First-principles data

SnSe in #42, under an applied pressure of 4 GPa; LDA; softest optical mode frequency at q = 0 (negative if unstable) 46.62 cm⁻¹
ordered Ta1.5Nb2.5Au in #38; r²SCAN; softest optical mode frequency at q = 0 (negative if unstable) 41.57 cm⁻¹
Ag4Cu2Ga in #139; PBEsol; softest optical mode frequency at q = 0 (negative if unstable) -51.63 cm⁻¹
Sr3Sc4O9 in #146; rigid-ion Morse (force field) (remark: doubtful); softest optical mode frequency at q = 0 (negative if unstable) 16.44 cm⁻¹
NaCaCdAs in #216; PBEsol; softest optical mode frequency at q = 0 (negative if unstable) 70.36 cm⁻¹
6H-CdI2 in #156; LDA; softest optical mode frequency at q = 0 (negative if unstable) 14.50 cm⁻¹
hexagonal diamond Sn in P63/mmc; GFN1-xTB (tight binding); softest optical mode frequency at q = 0 (negative if unstable) 22.50 cm⁻¹
Ce2N2S in P-3m1, on the lattice of Ce2N2Se; PET-OMat-S (machine-learned potential); softest optical mode frequency at q = 0 (negative if unstable) 103.9 cm⁻¹